## YAlO3 in R-3c, +2.25% biaxial strain in the (0001) plane
r²SCAN results
energy relative to the unstrained cell: 15.52 meV/atom
mean in-plane stress, positive in tension: 10.94 GPa

## Nb2Se3 in P21/m, under biaxial strain of -1.5% in the (001) plane
SevenNet-0 (machine-learned potential) results
energy relative to the unstrained cell: 3.442 meV/atom
mean in-plane stress, positive in tension: -1.802 GPa